Computed values

r2SCAN+rVV10 gives Ge2SbAlTe5 in P3m1 a density of states within about 0.4 eV of the Fermi level of 0.172 states/eV per atom. DFT-LDA gives ordered WS0.75Se1.25 in P3m1 (+0.75% uniaxial strain along [0001]) a hole mass (harmonic mean over directions) of 0.712 m_e. DFT-LDA gives InAl2N3 in Cc (+0.75% biaxial strain in the (010) plane) a calculated band gap of 2.02 eV. rSCAN predicts that KMgSb in P4/nmm (-1.5% biaxial strain in the (001) plane) has an energy relative to the unstrained cell of 2.647 meV/atom and a mean in-plane stress, positive in tension of -0.885 GPa. DFT-LDA gives manganese tetraboride (MnB4) in Pnnm (no spin) a density of states within about 0.4 eV of the Fermi level of 0.343 states/eV per atom. optB88-vdW gives Ba2BiTaO6 in R-3 (-1% uniaxial strain along [0001]) an electron effective mass of 0.48 electron masses. PET-OMAD-S (machine-learned potential) gives 3C-SiC in F-43m an energy relative to the P63mc (form 1) structure of -2.40 meV/atom. DFT (PBE) predicts that AgNS3 in R3c has a density of 3.816 g/cm³, a mean distance to the nearest neighbour of 1.873 Å, a lattice constant a of 5.767 Å, a lattice constant c of 19.77 Å and a mean distance from the S site to its first shell of neighbours of 1.692 Å. DFT (r2SCAN) gives Ta5W2C7 in R-3m (+2% uniaxial strain along [1-100]) a density of states within about 0.4 eV of the Fermi level of 0.346 states/eV per atom, an energy relative to the unstrained cell of 5.966 meV/atom and a uniaxial stress, positive in tension of 8.776 GPa. optB88-vdW gives Ti2Cr2AlN3 in P63mc (-4.5% biaxial strain in the (0001) plane) (remark: doubtful: a reported test of magnetic order or of stability may not show what is said of it) a magnetic moment of 0.40 μB per atom. HSE03 predicts that Mn2PBr in P3m1 has a largest spin moment on one atom of 4.025 μB. SevenNet-l3i5 (machine-learned potential) gives ordered Hf0.5Zr0.5GeO4 in I-4m2 (-1.5% biaxial strain in the (001) plane) an energy relative to the unstrained cell of 5.867 meV/atom and a mean in-plane stress, positive in tension of -5.360 GPa. rVV10 gives ordered SnS0.25Se0.75 in P-1 (remark: doubtful: the k-mesh, or the interpolation on it, may be too coarse) a formation energy of -0.54 eV per atom. PBE+D3(BJ) predicts that 2H-tin disulfide in P-3m1 (+1.6% biaxial strain in the (0001) plane) (remark: doubtful) has a lattice constant c of 5.712 Å and a strain normal to the (0001) plane of -1.500 %. In the lab, unstrained SnS2 (trigonal, P-3m1) shows a = 3.64, c = 5.87 Å. DFT-LDA predicts that CsCaHfNbO6 in F-43m has a formation energy of -3.20 eV per atom. DFT (PBE) predicts that magnesium hafnate (MgHfO3) in I4/mcm has a volume of 12.4 Å³ per atom.